DFT results

compound & case & functional & remark & thermochemical reaction threshold ΔE(0 K) [eV] \\
\hline
gas-phase dissociative ionization e⁻ + CuCl(vtms) → CuCl⁺ + SiMe3(vinyl) + 2 e⁻ & vtms: vinyltrimethylsilane & PBE0-D3(BJ)//ωB97X-D3(BJ) & not checked against measurements & 11.83 \\